Formula & Symmetry & Case & Functional & Remark & Result & lab value \\
\hline
lithium palladium silicide Li$_{2}$Pd$_{5}$Si & Cmcm & - & r2SCAN & - & net magnetic moment 0.00 μB per atom & - \\
magnesium gold fluoride MgAu$_{2}$F$_{8}$ & P2$_{1}$/c & - & r2SCAN & - & elongation of the equilibrium shape 1; flatness of the equilibrium shape 1.53; share of the equilibrium shape on its main form of face 34 %; mean surface energy of the equilibrium shape 0.35 J/m²; formation energy of a 5 nm particle -1.877 eV per atom; sphericity of the equilibrium shape 0.90 & - \\
Cu$_{15}$AuAl$_{16}$Se$_{24}$S$_{8}$ & P1 & - & B3LYP & - & net magnetic moment 0.00 μB per atom & - \\
neodymium iron gallium selenide Nd$_{3}$FeGaSe$_{7}$ & P6$_{3}$ & - & HSE06 & 4f levels left out & calculated least direct gap 2.49 eV & - \\
palladium gold telluride Pd$_{8}$Au$_{2}$Te & C2/m & - & r2SCAN & - & volume 15.9 Å³ per atom & - \\
bcc samarium & - & (100) slab & r2SCAN & - & work function 2.70 eV & Sm (rhombohedral, R-3m): work function 2.7 eV \\
LaPd2Cu & I4/mmm & (114) surface & r2SCAN & - & surface energy 0.76 J/m² & - \\
barium copper hafnium sulfide Ba$_{2}$Cu$_{2}$HfS$_{5}$ & C2/m & - & DD-r2SCANH with spin-orbit coupling & - & excess of the least direct gap over the band gap by DD-r2SCANH 0.29 eV & - \\
Bi$_{2}$TeO$_{6}$ & Cmce & Ca substituting for Bi & the study of a defect (r2SCAN, against HSE06's band edges) & - & defect's formation energy in mid-gap, under the growth that favours it 1.08 eV & - \\
intermetallic Dy$_{2}$Ni$_{2}$Tl & Cmmm & (010) slab & the study of adsorption in the RPA (on RPBE's orbitals and structures) & - & energy of CO on one atom less that at its best other site, in the RPA 0.49 eV & - \\
β-zinc molybdate & - & - & HSE06 (on a learned potential's structures, which DFT didn't relax again where its forces were small, with any size correction from that potential's own relaxations, and in HSE06's lattice) & here with no correction for the supercell's size & migration barrier for O by vacancies along the easiest path, by HSE06 1.14 eV & - \\
lithium thallium copper selenide LiTl$_{2}$CuSe$_{4}$ & I$\bar{4}$ & - & HSE06 & - & net magnetic moment 0.00 μB per atom & - \\
Cd$_{2}$SeS & Pna2$_{1}$ & - & r2SCAN & - & electronic permittivity by r2SCAN 5.88 & - \\
sodium hexachlorohafnate & R$\bar{3}$ & - & r2SCAN+rVV10 & - & bulk modulus 15 GPa & - \\
BaCu3Si2 & Cmcm & (111) surface & r2SCAN & - & surface energy 0.78 J/m² & - \\
platinum molybdenum nitride Pt$_{7}$MoN$_{16}$ & R$\bar{3}$ & - & r2SCAN & - & net magnetic moment 0.10 μB per atom & - \\
nickel gallium fluoride NiGaF$_{6}$ & R$\bar{3}$ & - & r2SCAN & - & net magnetic moment 0.00 μB per atom & - \\
zircon-type calcium chromate & - & - & r2SCAN+rVV10 & - & static permittivity that screens a point charge 7.7 & - \\
calcium tin telluride CaSn$_{4}$Te$_{5}$ & I4/mmm & - & rev-vdW-DF2 & - & net magnetic moment 0.00 μB per atom & - \\
intermetallic Rb$_{2}$AuCd & Cmcm & - & r2SCAN+rVV10 & - & net magnetic moment 0.00 μB per atom & - \\
Q-phase sodium niobate & - & (010) slab & r2SCAN & - & surface energy 0.91 J/m² & - \\
ZnAl$_{4}$As$_{4}$Se & R3m & - & r2SCAN+rVV10 & - & electrons' distance to the next band at their edge 0.72 eV; holes' least distance to the next band, among the states near their edge 0.00 eV; hole mass in the lightest direction 0.59 mₑ; hole mass in the heaviest direction 13.56 mₑ; distance from the holes' edge to the other spin's 0.00 eV; holes' distance to the next band at their edge 0.00 eV & - \\
intermetallic Hf$_{2}$Ni$_{3}$Al$_{5}$ & Cmc2$_{1}$ & - & r2SCAN & - & formation energy -0.61 eV per atom & - \\
platinum indium germanide Pt$_{5}$InGe & P4/mmm & - & r2SCAN & - & net magnetic moment 0.00 μB per atom & - \\
intermetallic HoRhIn & P$\bar{6}$2m & - & PBEsol & - & shear modulus 35 GPa; Young's modulus 96 GPa & - \\
Zr2CN & P4/mmm & (001) surface & r2SCAN & - & surface energy 1.65 J/m² & - \\
ThNiAl & P-62m & - & r2SCAN & - & density 9.10 g/cm³; energy above competing phases -55 meV/atom; cohesive energy 5.33 eV/atom; states at Fermi level 0.37 per eV per atom & - \\
KSbO3-type Bi$_{3}$Ru$_{3}$O$_{11}$ & - & (111) slab & r2SCAN & - & work function 5.21 eV & - \\
cobalt indium vanadium oxide CoIn$_{12}$V$_{3}$O$_{28}$ & Imm2 & - & r2SCAN & the magnetic order is undecided & net magnetic moment 0.05 μB per atom & - \\
tetradymite-type Hf$_{2}$PTe$_{2}$ & - & - & r2SCAN+rVV10 & - & volume 24.7 Å³ per atom & - \\
titanium rhodium silicide TiRhSi & Pnma & (013) slab & r2SCAN & - & work function 4.37 eV & - \\
Pd5GaAl2 & I4/mmm & - & r2SCAN & - & mean energy of a set of vacancies 0.50 eV & - \\